DFT results

formula & symmetry & case & method & remark & result \\
\hline
Co2TiO4 & Imma & neutral O vacancy (next to 3 Co and 1 Ti), 28-atom cell & r²SCAN+rVV10 & not the ground state & total spin moment per cell 22 Bohr magnetons; maximum atom-resolved spin moment 2.619 Bohr magnetons \\
Zr3C2Sn & P63/mmc & neutral Zr vacancy (6-fold site), 36-atom cell, from the pure elements & SG4 & doubtful: it includes the strain energy of another functional's geometry & energy of formation 7.85 eV \\
Cu$_2$In$_3$ & P$\bar{3}$m1 & Cd$_{In}$ defect (11-fold site), 1/18 substitution & r²SCAN+D3(BJ) & - & density of states N(E) averaged over approximately E$_F$ ± 0.4 eV 0.321 states/eV per atom \\
CrPd2O6 & - & neutral O vacancy (next to 1 Cr and 2 Pd) in a sheet, 27-atom cell & HSEsol & doubtful: the run may have ended in a false, metastable or unconverged electronic or spin state & computed widest band gap in the vicinity of the Fermi level 1.109 eV; computed HOMO-LUMO energy gap ΔE$_{HL}$ 1.109 eV \\